r2SCAN+rVV10 gives a Cl atom (bonded to Si, and to Hf of the surface; one of 3 alike) of intact adsorbed Si2Cl6 on hydroxylated monoclinic HfO2(-111), with 2.3 terminal OH and 2.3 bridging OH per nm² (coverage 0.76 per nm²) (remark: partly dissociated, with a bond stretched by over 18%; at best metastable, as a reacted form is lower) a Cl-Si bond distance of 2.33 Å, a distance from adsorbate Cl to the bonded surface Hf atom of 2.71 Å and a height h above the top non-H atom of the adsorbate-free slab of 1.1 Å. r2SCAN+rVV10 gives a Cl atom (in a molecule with no bond to the surface; bonded to Si; one of 6 alike) of intact adsorbed Si2Cl6 on amorphous SiO2 surface with OH at an areal density of 4.1 nm⁻² (coverage 0.69 per nm²) (remark: one small patch, and a learned potential made the glass; the surface is metastable, as it has a lower form) a Cl-Si bond distance of 2.04 Å and a height h above the top non-H atom of the adsorbate-free slab of 0.7 Å. r2SCAN+rVV10 predicts that a Cl atom (in Cl2Si; bonded to Si, and to Ir of the surface) of reacted SiH2Cl2 (split into Cl2Si (on Ir) and 2 × H (on Ir)) on bare Ir(111) (coverage 0.98 per nm²) (remark: other products may be lower) has a Cl-Si bond distance of 2.14 Å, a distance from adsorbate Cl to the bonded surface Ir atom of 2.65 Å and a height h above the top non-H atom of the adsorbate-free slab of 2.7 Å. r2SCAN+rVV10 predicts that a Cl atom (in ClH2Si; bonded to Si, and to Ni of the surface) of reacted SiH2Cl2 (split into ClH2Si (on Ni and Si) and Cl (on Si)) on clean (010) face of orthorhombic NiSi (Pnma, shortest axis b) (coverage 0.89 per nm²) (remark: the thin slab distorts; the surface is metastable, as it has a lower form; other products may be lower) has a Cl-Si bond distance of 2.15 Å, a distance from adsorbate Cl to the bonded surface Ni atom of 2.45 Å and a height h above the top non-H atom of the adsorbate-free slab of 2.5 Å. r2SCAN+rVV10 predicts that a Cl atom (bonded to Si; accepting an H bond from O; one of 3 alike) of intact adsorbed SiCl4 on amorphous InGaZnO4 with 6.9 OH per nm² (coverage 0.86 per nm²) (remark: one small patch, and a learned potential made the glass; the surface is metastable, as it has a lower form; at best metastable, as a reacted form is lower) has a Cl-Si bond distance of 2.17 Å, a H···acceptor distance of the hydrogen bond accepted from O of 2.45 Å and a height h above the top non-H atom of the adsorbate-free slab of 1.0 Å. r2SCAN+rVV10 gives a Cl atom (in C3H7ClSi; bonded to Si, and to Co of the surface) of reacted Si(nPr)Cl3 (split into C3H7ClSi (on Co) and 2 × Cl (on Co)) on bare Co(0001) (coverage 1.19 per nm²) (remark: other products may be lower) a Cl-Si bond distance of 2.18 Å, a distance from adsorbate Cl to the bonded surface Co atom of 2.62 Å and a height h above the top non-H atom of the adsorbate-free slab of 2.7 Å. r2SCAN+rVV10 gives a Cl atom (bonded to Si) of intact adsorbed SiCl2 on pristine rhodium (111) substrate (coverage 1.01 per nm²) (remark: at best metastable, as a reacted form is lower) a Cl-Si bond distance of 2.05 Å and a height h above the top non-H atom of the adsorbate-free slab of 3.6 Å. r2SCAN+rVV10 predicts that a Cl atom (bonded to Si of the surface) of reacted Cl2 (split into Cl (on Ge) and Cl (on Si)) on Si0.5Ge0.5(100)-(2×1) slab whose dimer atoms each carry one H (coverage 0.82 per nm²) (remark: one random arrangement of the alloy; other products may be lower) has a distance from adsorbate Cl to the bonded surface Si atom of 2.08 Å and a height h above the top non-H atom of the adsorbate-free slab of 1.5 Å. r2SCAN+rVV10 gives a Cl atom (bonded to Si of the surface) of reacted ClF3 (split into Cl (on Si) and 3 × F (on Si)) on bare Si(100), with buckled dimers (p(2×2)) (coverage 0.85 per nm²) (remark: other products may be lower) a distance from adsorbate Cl to the bonded surface Si atom of 2.07 Å and a height h above the top non-H atom of the adsorbate-free slab of 1.7 Å. r2SCAN+rVV10 predicts that a Cl atom (in ClHSi; bonded to Si) of the adsorbed product of the step O-H* + O-SiHCl2* → (O)2SiHCl* + HCl (earlier: SiHCl3 binds at O-H and loses Cl as HCl) on hydroxylated (0001) surface of α-Al2O3 with a bridging OH density of 15.3 nm⁻² (coverage 0.73 per nm²) (remark: the product may have lower forms) has a Cl-Si bond distance of 2.10 Å and a height h above the top non-H atom of the adsorbate-free slab of 2.6 Å. r2SCAN+rVV10 gives a Cl atom (in Cl3Si; bonded to Si, and to Al of the surface) of reacted SiCl4 (split into Cl3Si (on Al and Ni) and Cl (on Al and Ni)) on bare NiAl(110) surface (coverage 1.08 per nm²) (remark: other products may be lower) a Cl-Si bond distance of 2.17 Å, a distance from adsorbate Cl to the bonded surface Al atom of 2.61 Å and a height h above the top non-H atom of the adsorbate-free slab of 2.7 Å. r2SCAN+rVV10 predicts that a Cl atom (in Cl3Si; bonded to Si; one of 2 alike) of reacted SiCl4 (split into Cl3Si (on Cu) and Cl (on Cu)) on pristine copper (111) substrate (coverage 1.14 per nm²) (remark: other products may be lower) has a Cl-Si bond distance of 2.07 Å and a height h above the top non-H atom of the adsorbate-free slab of 3.3 Å.